r2SCAN+rVV10 predicts that BiInSe₂ (C2/m, no. 12) has a net magnetization of 0.00 μB/atom.
r²SCAN predicts that colinowensite (BaCuSi₂O₆) has an incompressibility of 88 GPa.